trigonal MoWS<sub>2</sub>Te<sub>2</sub> [P3m1], Te-site Sb (next to 3 Mo), sublattice concentration 1/8 | optB88-vdW | substitution energy: 0.95 eV